DFT results

Crystal, System, Functional, Remark, Result
β-Si3N4, "germanium–phosphorus defect pair (Ge_Si–P_Si), total magnetic moment 1 μB for q = -2 and 0 μB for q = -3", r²SCAN + one-dimensional multiphonon theory with HSE06 coupling, "it has rearranged away from the named sites; one charge is never the lowest (negative U); the pair isn't bound at some charges; the repulsion is overstated; such values missed their lab check badly, and real capture can be far faster", direct multiphonon capture cross-section at 300 K (electron capture at charge -2) 5.4e-21 cm²
"hydrogen interstitial defect in a-In-Ga-O, In/Ga = 1/1", 180-atom model no. 5, r²SCAN + transition-state theory, "a learned potential made the glass; the activation energy is too high, to judge by measurements", "log10 of the defect's diffusivity in cm²/s (charge +1, at 100 °C) -16.0; log10 of the defect's diffusivity in cm²/s (charge +1, at 200 °C) -13.0; log10 of the defect's diffusivity in cm²/s (charge +1, at 300 °C) -11.0; log10 of the defect's diffusivity in cm²/s (charge +1, at 400 °C) -9.6"
amorphous ternary oxide containing indium and gallium in a mole ratio of 1 to 5, "O atom (of a hydroxyl; neighbours Ga at 1.97 Å (which has 5 O), Ga at 2.09 Å (5 O), Ga at 2.25 Å (5 O); H at 0.964 Å; 0.96 Å from the defect) at interstitial H (charge -1; as a hydroxyl; nearest metals Ga at 2.6 Å, Ga at 2.6 Å, Ga at 2.8 Å, Ga at 2.8 Å and In at 3.0 Å)", LAK on r²SCAN geometries, "such values missed their lab check; a learned potential made the glass; the structure isn't a minimum in HSE06; metals trap two of the electrons, and in HSE06 such forms are almost never as stable as charge +1; includes a lasting rearrangement of the glass", quadrupole coupling C_Q of ¹⁷O -7.17 MHz; field-gradient asymmetry η 0.46
Ge dangling bond back-bonded to two Ge and one O near the SiO2/Ge(001) interface, at a depth of 0.6 Å in the Ge from interface 1, HSE06, one site in one model, "net spin moment (charge state -1) 0.00 μB; length of the Ge atom's shortest bond, to O (charge state -1) 1.813 Å; intrinsic atomic orbital (IAO) charge of the Ge atom (charge state -1) 0.37 e"